Calculated properties

When monoclinic Na2Cu(AsO4)(CO3) (P2_1/m) is calculated with r2SCAN, the theoretical Eg (direct) is 1.36 eV.
When monoclinic AgPdS4 (P2/c) is calculated with r2SCAN, the heat of formation is -0.13 eV/atom.
When tetragonal Ba3Cu2Sc2O5S2 (I4/mmm) is calculated with r2SCAN, the energy above the convex hull is 27 meV per atom, the cohesive energy (E_coh) is 5.65 eV/atom and the theoretical density is 5.51 g/cm^3.
We ran r2SCAN on SrMg2Si2 (P21/m) and found that its ħω_p is 2.26 eV, its vF,rms is 5.43 ×10⁵ m/s, its product of resistivity and mean free path is 62.3 ×10⁻¹⁶ Ω m², its ωp,min is 0.63 eV, its maximum plasma frequency is 3.68 eV and its ρ0λ along the best axis is 26.3 ×10⁻¹⁶ Ω m².
We ran r2SCAN on trigonal Li3AmAs2 (P-3m1) and found that its Li–As nearest-neighbor distance is 2.57 angstrom, its nearest-neighbour Li–Li distance is 2.67 angstrom and its Am–As nearest-neighbor distance is 3.03 angstrom.
We ran r2SCAN+rVV10 on hexagonal Pt2PTe2 (P6_3/mmc) and found that its absorptive part of the interband relative permittivity at 0.5 eV is 90, its absorptive part of the interband relative permittivity at 0.75 eV is 78, its absorptive part of the interband relative permittivity at 1 eV is 39, its absorptive part of the interband relative permittivity at 1.25 eV is 24, its absorptive part of the interband relative permittivity at 1.5 eV is 21 and its absorptive part of the interband relative permittivity at 2 eV is 23.
We ran r2SCAN on ZrRhSb (F-43m) and found that its average electron effective mass is 1.40 m₀.
When tetragonal BaSrS2 (P4/nmm) is calculated with r2SCAN + spin-orbit coupling, the spin splitting of the valence band is 0.00 meV, the valence-band spin-splitting coefficient α is 0.00 eV Å, the spin-splitting energy ΔE (CB) is 0.00 meV and the k-linear conduction-band spin-splitting coefficient is 0.00 eV Å.
We ran HSE06 on T2-MgAl2C2 (P-3m1) and found that its theoretical bandgap is 2.49 eV.
We ran r2SCAN on Co2Ni4Ga2C (P4/mmm) and found that its average volume per atom is 10.6 Å3/atom.
When hexagonal YAu2Sn (P6_3/mmc) is calculated with r2SCAN, the average QTAIM charge of Y is 1.84 e, the average QTAIM charge of Au is -1.02 e and the average QTAIM charge of Sn is 0.21 e.
We ran r2SCAN on monoclinic SrMgPaN3 (P2_1/m) and found that its energy above the convex hull is 69 meV per atom, its cohesive energy (E_coh) is 5.43 eV/atom, its theoretical density is 6.33 g/cm^3 and its spin-orbit-corrected formation energy per atom is -1.408 eV/atom.
We ran r2SCAN+U on tetragonal CaMg6VO8 (P4/mmm) and found that its linear pressure coefficient of Eg is 36.6 meV/GPa, its theoretical bandgap volume deformation potential αV is -5.79 eV, its normalized volume derivative of the magnetic moment, (V/M)(dM/dV) is 0.15 and its bulk modulus B is 158 GPa.
We ran r2SCAN+U+rVV10 on trigonal BaV2Cl6 (P-31m) and found that its effective mass of electrons in the (001) plane is 3.7 m₀ and its me* along c is 2.1 m₀.
We ran r2SCAN on monoclinic BaZrSiO5 (C2/c) and found that its absolute value of the nuclear quadrupole coupling constant of zirconium is 85.6 MHz, its highest nuclear quadrupole resonance frequency of zirconium is 24.3 MHz, its electric field gradient Vzz at Si is -0.65 ×10²¹ V/m² and its asymmetry parameter of the electric field gradient at Si is 0.20.
When tetragonal CrRh6Ga (P4/mmm) is calculated with r2SCAN, the ρλ figure of merit along the worst transport axis is 18.4 ×10⁻¹⁶ Ω m².